Q: What does r2SCAN+rVV10 give for an O atom (bonded to 2 H, and to Hf of the surface; donating an H bond to O) of intact adsorbed H2O on fluorinated m-HfO<sub>2</sub>(001) with 7.6 bridging F/nm² (adsorbate coverage of 0.95 per nm²) (remark: one of several forms of this termination; the surface is metastable, as it has a lower form)?
A: The shortest bond length O-H is 0.96 Å, the longest bond length O-H is 0.98 Å, the bond length O-Hf (to the surface) is 2.26 Å, the hydrogen-bond length from H to its acceptor (donated to O) is 1.90 Å and the height above the adsorbate-free surface's top heavy atom is 0.9 Å.